DFT results

LDA gives Li4CdN2 (C2/m) (remark: without LO-TO splitting) a top optical phonon of 648 cm-1.
PET-MAD-S 1.6+D3(BJ) (machine-learned potential) gives Na2PdI6 (R-3) (remark: without LO-TO splitting) a top optical phonon of 204 cm-1.
rVV10 predicts that C₅H₆O₂ (P2₁/c) (remark: without LO-TO splitting) has a top optical phonon of 3120 cm-1.
PBEsol predicts that FeSn5 (I4/mcm) (remark: without LO-TO splitting) has a top optical phonon of 145 cm-1.
rVV10 predicts that CH₆F₆N₃As (R3̄m) (6 GPa) (remark: without LO-TO splitting) has a top optical phonon of 3607 cm-1.
PET-OMAD-S (machine-learned potential) predicts that PbHg₃STe₃ (Pmm2) (remark: without LO-TO splitting) has a top optical phonon of 214 cm-1.
SevenNet-l3i5 (machine-learned potential) gives Sc2MnCuGe4 (Amm2) (remark: without LO-TO splitting) a top optical phonon of 270 cm-1.
MACE-MPA-0 (machine-learned potential) gives InSnBi (Pnma) (remark: without LO-TO splitting) a top optical phonon of 91 cm-1.
SevenNet-l3i5 (machine-learned potential) gives Co₇Ge₃Si (P6̄m2) (remark: without LO-TO splitting) a top optical phonon of 346 cm-1.
PBEsol predicts that TiV₂N (P4/nmm) (remark: without LO-TO splitting) has a top optical phonon of 634 cm-1.
PBEsol predicts that In₇PAs₄Sb₂ (R3m) (remark: without LO-TO splitting) has a top optical phonon of 298 cm-1.
SevenNet-0 (machine-learned potential) gives K₃NaAu₂Sb₂ (Pm) (remark: without LO-TO splitting) a top optical phonon of 172 cm-1.